Computed values

DFT (r2SCAN) gives barium molybdenum nitride (Ba2MoN2) (Cmcm) an average volume per atom of 23 Å^3/atom.
r2SCAN+U predicts that inverse spinel cobalt ferrite (Imma) has an average volume per atom of 11 Å^3/atom.
HSEsol predicts that rhodium niobium oxide (RhNbO4) (P-421m) has an average volume per atom of 11 Å^3/atom.
r2SCAN+rVV10 gives Ag2CoGe2Te5 (Pc) an average volume per atom of 25 Å^3/atom.